DFT results

rhombohedral V₃Mo₂(112̄0) in R3̄m, no. 166, 8.5 Å film by r2SCAN+SOC -> average DOS within approximately ±0.2 eV of the Fermi level 1.051 states/eV per atom
tetragonal Ti₄FeRh(110) in P4/mmm, no. 123, 4.2 Å film by vdW-DF2 (remark: doubtful) -> average DOS within approximately ±0.2 eV of the Fermi level 1.544 states/eV per atom
IrNiCu4 in P4/mmm, (101) surface, 10.1 Å film by hybrid DFT (HSE06) -> average DOS within approximately ±0.2 eV of the Fermi level 0.470 states/eV per atom
orthorhombic ScNiGa₂(010) in Cmcm, no. 63, 14.2 Å film by hybrid DFT (HSE06) -> average DOS within approximately ±0.2 eV of the Fermi level 0.397 states/eV per atom